1. CaLa2HfO6 in P21/c: MACE-MPA-0 (machine-learned potential) lowest zone-centre optic mode frequency (negative when imaginary) 62.60 cm-1
2. CdPbSSe in P6₃mc, uniaxial [0001] strain of -2.25%, laterally clamped: DFT (PBE) lowest zone-centre optic mode frequency (negative when imaginary) 13.78 cm-1